1. rhombohedral Pb<sub>2</sub>MgSnTe<sub>4</sub> in R3m: PET-OMAD-S (machine-learned potential) ΔH<sub>f</sub> -0.45 eV/atom
2. Mg2C in Fm-3m, -0.75% biaxial strain in the (001) plane: PBEsol (remark: doubtful) effective mass of electrons 0.26 mₑ